gaseous PEt, name: ethylphosphorus
functional: G0W0@ωB97X-D3(BJ)//ωB97X-D3(BJ)
remark: not checked against measurements
BE of occupied level 1 (levels counted from the highest, degeneracies grouped): 9.1 eV
BE of occupied level 2 (levels counted from the highest, degeneracies grouped): 10.6 eV
BE of occupied level 3 (levels counted from the highest, degeneracies grouped): 11.3 eV
BE of occupied level 4 (levels counted from the highest, degeneracies grouped): 13.2 eV
BE of occupied level 5 (levels counted from the highest, degeneracies grouped): 13.6 eV
BE of occupied level 6 (levels counted from the highest, degeneracies grouped): 14.4 eV

amorphous In-Zn oxide (In:Zn = 1:3), O atom (bonded to 1 In and 3 Zn; 2.09 Å from the defect) at interstitial H (charge -1; as a hydroxyl; nearest metals In at 2.5 Å, Zn at 2.5 Å, Zn at 2.6 Å, Zn at 2.6 Å and Zn at 2.7 Å)
functional: HSE06 on r²SCAN geometries
remark: such values missed their lab check; a learned potential made the glass; it may ionize in a larger cell; metals trap two of the electrons, and in HSE06 such forms are almost never as stable as charge +1; includes a lasting rearrangement of the glass
¹⁷O quadrupole coupling C_Q (eQV_zz/h): 2.39 MHz

α-cristobalite SiO2(101) with 4.9 F per nm², ligand transfer F* + SiBr(CH3)3 → Br* + SiF(CH3)3, which hands Br to a top Si atom (originally bonded to 3 O and 1 F), 1.63 nm² cell
functional: r²SCAN+rVV10
remark: not checked against measurements
adsorption energy of the unreacted molecule (negative = exothermic): -0.44 eV
ΔE (separated reactants → separated products): 0.19 eV
final-state energy before desorption, relative to the separated reactants: -0.16 eV
product desorption energy: 0.34 eV

wurtzite ZnO [P63mc], Li on Zn's site next to Na on Zn's site, in its lowest form at each charge
functional: DD-r²SCAN
remark: the pair may not be bound; not checked against measurements
algebraically smallest eigenvalue of P_ij, the elastic dipole tensor, in the -2 charge state with E_F at the valence-band edge (positive if the crystal expands): 1.4 eV
middle principal elastic dipole moment at charge -2, Fermi level at VBM (sign convention: positive expands the crystal): 1.8 eV
elastic dipole tensor, max. principal value (q = -2, E_F at VBM, > 0 for expansion): 1.8 eV

aqueous reaction H3PO4 + [Si(O)(OSiH3)3]⁻ → [Si(O)(OSiH3)2(OP(O)(OH)2)]⁻ + SiH3(OH), undissociated species, c = 1 mol/L, pure H2O as implicit solvent only
functional: PBE0-D3(BJ)/SMD//B3LYP-D4
remark: checked against only a few measurements
free-energy change ΔG from reactants to products at 25 °C: -65.7 kJ mol⁻¹

Hf0.5Zr0.5O2:La,F (antipolar Pbca, La = 3.12% of cations, F = 1.56% of anions), fully relaxed Zr16Hf15LaO63F supercell, one special quasi-random structure
functional: r²SCAN+rVV10
Q_Bader(La), mean: 2.16 e
Q_Bader(Hf), mean: 2.73 e
Q_Bader(Zr), mean: 2.69 e
Q_Bader(O), mean: -1.35 e
Q_Bader(F), mean: -0.81 e

pristine rutile GeO2(110), etch step Cl2(g) → Cl (on 1 Ge) + Cl (on 1 O) (Cl2 breaking its Cl-Cl bond), 1.07 nm² supercell
functional: rev-vdW-DF2//r²SCAN+rVV10
remark: not checked against measurements; sensitive to the slab's thickness
activation barrier relative to the adsorbed reactants: 0.69 eV
E_TS (relative to separated reactants): 0.15 eV
reverse barrier height: 0.68 eV
effective activation energy E_a,eff (greatest rise from any state to any later state): 0.69 eV

In-Ga-Zn oxide (amorphous, 10:1:1 metal atomic ratio), O atom (bonded to 3 In; 2.57 Å from the defect) at an O vacancy holding one H (charge +1; as H on metal; the missing O was bonded to 3 In and 1 Zn; nearest metals In at 2.2 Å, In at 2.3 Å, Zn at 2.7 Å, In at 2.7 Å and Zn at 3.6 Å)
functional: HSE06 on r²SCAN geometries
remark: such values missed their lab check; a learned potential made the glass
¹⁷O quadrupole coupling C_Q (eQV_zz/h): 4.45 MHz